formula, symmetry, case, functional, remark, result
MoTaAsP, "Imm2, orthorhombic", -, HISS, -, computed energy gap 0.00 eV
InScSb2S6, "R3m, rhombohedral", -3% (0001) biaxial strain, optB88-vdW, -, computed smallest direct gap 1.035 eV
WZrSe3Te, "P3m1, trigonal", -, r2SCAN+rVV10, -, enthalpy of formation -0.79 eV/atom
intermetallic TaWNbRu, "F-43m, cubic", -, LDA, -, volume 15.5 A^3/atom
Mn4BeSe2Te3, "Cm, monoclinic", using the BeCd4Se2Te3 cell parameters, HSE06, -, computed energy gap 1.62 eV
Li2SiSe2S, "Cc, monoclinic", -, PBEsol, doubtful, hole effective mass (harmonic mean over directions) 1.772 m₀
intermetallic ZrAgAl2, "P4/mmm, tetragonal", -, LDA (VWN), -, DOS near E_F (about ±0.2 eV) 0.394 states/eV per atom; mean magnitude of the group velocity on the Fermi surface 5.721 10⁵ m/s
TaCsOBrCl3, "P1, triclinic", -, rVV10, -, volume 27.1 A^3/atom
Sr2NBr, "R3m, rhombohedral", using the Ca2NBr cell parameters, evGW0@PBEsol, -, computed energy gap 2.92 eV
magnesium scandium sulfide MgScS2, "R-3m, rhombohedral", -, PBEsol, -, lowest zone-center optical phonon frequency (negative if imaginary) 207.2 cm-1; phonon contribution to the basal-plane electrical resistivity at room temperature 24.17 uOhm cm; phonon resistivity ρ_ph parallel to c at room temperature 46.79 uOhm cm; dimensionless electron–phonon coupling λ_el-ph 0.349; electronic mean free path ℓ at room temperature 5.616 nm
intermetallic MgScCu, "Cmcm, orthorhombic", -, PBEsol, -, orientation-averaged ρλ product 11.14 10⁻¹⁶ Ω m²; (ρλ)_ab 13.14 10⁻¹⁶ Ω m²; c-axis resistivity–mean free path product 8.549 10⁻¹⁶ Ω m²; Hill-averaged Poisson ratio 0.339; longitudinal sound speed in the polycrystalline material 5.141 km s⁻¹; transverse wave speed c_T in a polycrystalline solid 2.537 km s⁻¹
PdMoGeSi, "Pmn21, orthorhombic", -, r2SCAN+D3(BJ)-ATM, -, volume 15.1 A^3/atom
Zr6CN5, "R32, rhombohedral", -, PBEsol, -, volume 12.2 A^3/atom
Hg2LiBSe4, "I-4, tetragonal", -3% (001) biaxial strain, r²SCAN, -, volume 22.5 A^3/atom
ScIn2N3, P-3m1, -, PBE0, -, computed energy gap 2.89 eV
BiCdMgK3O6, "C2, monoclinic", using the K3MgCoBiO6 cell parameters, PBEsol, -, lowest zone-center optical phonon frequency (negative if imaginary) 96.30 cm-1
hafnium titanium sulfide Hf2TiS6, "P-3m1, trigonal", +1% (0001) biaxial strain, MACE-MPA-0+D3(BJ) (machine-learned potential), without LO-TO splitting, highest Γ-point phonon frequency 337 cm-1
intermetallic Sc4Zr, "I4/m, tetragonal", -, r²SCAN, -, c-axis resistivity–mean free path product 17.04 10⁻¹⁶ Ω m²
HfSi2, P6222, -, r2SCAN+rVV10, -, DOS near E_F (about ±0.2 eV) 0.326 states/eV per atom
strontium silver phosphide SrAg4P2, "R-3m, rhombohedral", -, HISS, -, lowest zone-center optical phonon frequency (negative if imaginary) 44.98 cm-1
BaNi2Ti2O7, I4/mmm, -, PBEsol, not the ground state, enthalpy of formation -2.28 eV/atom
AlB3As4, "R3m, rhombohedral", pressurized to 16 GPa, PBEsol, -, volume 13.9 A^3/atom
Sn2WS5Te, "P3m1, trigonal", -, r2SCAN+D3(BJ), -, ρ_calc 5.986 g/cm3; nearest-neighbor distance averaged over all atoms 2.601 Å; cell parameter a 3.422 Å; lattice constant c 19.40 Å; average distance from the Sn site to the atoms in its nearest-neighbour shell 2.548 Å
Al2In3PSb4, "R3m, rhombohedral", +1% (0001) biaxial strain, HSE06, -, computed energy gap 0.28 eV